formula & symmetry & case & method & result \\
\hline
Ru$_2$PtGa$_4$ & I4/mmm & - & r²SCAN & modulus of the gallium nuclear quadrupole coupling e²Qq/h 39.2 MHz; highest-frequency Ga NQR line 20.2 MHz \\
BaV$_2$O$_6$ (barium metavanadate) & P-31m & - & r²SCAN & ratio of bulk to shear moduli (K/G) 3.25; compressional wave velocity 5.53 km/s; shear wave velocity 2.59 km/s; average elastic wave velocity v$_m$ 2.91 km/s; Θ$_D$ 363 K; lower limit of lattice thermal conductivity 1.0 W/m-K \\
W$_2$FePt & P4/mmm & - & r²SCAN & bandwidth of hyperbolic dispersion 0.00 eV; average interband ε₂ between 800 and 2500 nm 54 \\
KHgPS$_4$ & P2$_1$/m & - & r²SCAN+rVV10 & K 3p orbital occupancy per atom 6.0; band center ε_3p − E$_{VBM}$ of occupied K states -13.23 eV; Hg 5d orbital occupancy per atom 9.9; band center ε_5d − E$_{VBM}$ of occupied Hg states -6.27 eV; P 3p orbital occupancy per atom 2.8; S 3p orbital occupancy per atom 4.7 \\
V$_5$Rh$_4$Pd & P4/mmm & - & r²SCAN & average Bader volume per V atom 10.1 Å³; average Bader volume per Rh atom 17.0 Å³; average Bader volume per Pd atom 17.6 Å³ \\
CrMnRh$_6$ & P-6m2 & - & r²SCAN & modulus of the manganese nuclear quadrupole coupling e²Qq/h 3.58 MHz; highest-frequency Mn NQR line 0.973 MHz \\
CaCr$_2$Al$_{10}$ & P4/nmm & - & r²SCAN & slope of ln(magnetic moment) vs. ln(volume) 1.79; incompressibility K 83.2 GPa \\
Ba$_2$InOsO$_6$ & Fm-3m & - & r²SCAN & separation of the two highest valence bands in the VBM spin channel 0.33 eV \\
TaO(PO$_4$) (tantalum oxyphosphate) & Cc & - & r²SCAN & zz component of the Ta electric-field-gradient tensor in its principal axis system -36.9 ×10²¹ V/m²; tantalum electric field gradient (EFG) asymmetry parameter 0.26; modulus of the tantalum nuclear quadrupole coupling e²Qq/h 2827 MHz; highest-frequency Ta NQR line 602 MHz; zz component of the P electric-field-gradient tensor in its principal axis system 1.12 ×10²¹ V/m²; phosphorus electric field gradient (EFG) asymmetry parameter 0.82 \\
RuAg$_2$Zn$_5$ & I4/mmm & 99Ru Mössbauer spectroscopy & r²SCAN & Ru Mössbauer isomer shift with respect to ruthenium metal -0.66 mm/s; Ru quadrupole interaction eQV_zz -0.04 mm/s; zz component of the Ru electric-field-gradient tensor in its principal axis system -0.52 ×10²¹ V/m²; ruthenium electric field gradient (EFG) asymmetry parameter 0.00 \\
Tl$_2$NbBr$_4$Cl$_2$ & C2/m & - & r²SCAN+rVV10 shifted to the HSE06 gap & refractive index at 589 nm at 7° to the c axis 2.07; n(589 nm) at 43° from the a axis 2.30; refractive index at 589 nm for light polarized at 41° to b 2.33 \\
Y$_2$Pt$_3$AgGa$_4$ & P-4m2 & - & r²SCAN & bandwidth of hyperbolic dispersion 0.00 eV; average interband ε₂ between 800 and 2500 nm 46 \\
C14H14N4O4Zn & Cc & - & r²SCAN+rVV10 & mean atomic volume 10.1 A^3/atom \\
BaNi2Zn9 & I41/amd & - & r²SCAN & real part of the relative permittivity at 633 nm -5.3; imaginary part of the dielectric function at 633 nm 23 \\
ScPd$_5$B & P4/mmm & - & r²SCAN & mean atomic volume 14.3 A^3/atom \\
La$_2$Fe$_2$Al & Cmmm & - & r²SCAN & E$_f$ 0.04 eV/atom \\
MnPt$_7$Ge$_2$ & I4/mmm & - & r²SCAN & slope of ln(magnetic moment) vs. ln(volume) 0.23; incompressibility K 206 GPa \\
Cs$_5$RbZnCoO$_5$ & Cm & - & r²SCAN+U+rVV10 & electron effective mass m$_n$* (density of states) 0.30 mₑ; 300 K effective density of conduction-band states N$_C$ 4.1e+18 cm^-3; energy separation to the next conduction band of the same spin 1.37 eV; energy separation to the opposite-spin conduction band minimum 0.16 eV; effective mass (holes) 41 mₑ; density of states effective mass of holes 12 mₑ \\
C$_{16}$H$_{26}$Cl$_4$N$_2$O$_8$Pt & P-1 & - & r²SCAN+rVV10 & a-axis hole effective mass 2.0 mₑ \\
Fe$_4$RuIr$_5$ & P4/mmm & - & r²SCAN + spin-orbit coupling & magneto-crystalline anisotropy energy density K$_{MCA}$ -5.03 MJ/m³; E$_{MAE}$ -1.1 meV per magnetic atom \\
Ga$_2$Ti$_5$N$_3$ & R-3m & - & r²SCAN & 400–700 nm absorption cross section per volume of a sphere in water in the small-particle limit 17 μm²/μm³; 700–1350 nm absorption cross section per volume of a sphere in water in the small-particle limit 4.2 μm²/μm³ \\
Sb$_4$Se$_3$ & R-3m & - & r²SCAN+rVV10 & imaginary dielectric function ε$_2$ (interband only) at 0.5 eV 21; imaginary dielectric function ε$_2$ (interband only) at 0.75 eV 24; imaginary dielectric function ε$_2$ (interband only) at 1 eV 22; imaginary dielectric function ε$_2$ (interband only) at 1.25 eV 21; imaginary dielectric function ε$_2$ (interband only) at 1.5 eV 22; imaginary dielectric function ε$_2$ (interband only) at 2 eV 35 \\
BaRuSi & P4/nmm & - & r²SCAN & modulus of the ruthenium nuclear quadrupole coupling e²Qq/h 109 MHz; highest-frequency Ru NQR line 32.8 MHz; zz component of the Si electric-field-gradient tensor in its principal axis system 2.04 ×10²¹ V/m²; silicon electric field gradient (EFG) asymmetry parameter 0.00 \\
NaBC$_4$N$_4$ (sodium tetracyanoborate) & Fd-3m & - & r²SCAN & modulus of the nitrogen nuclear quadrupole coupling e²Qq/h 4.25 MHz; highest-frequency N NQR line 3.19 MHz \\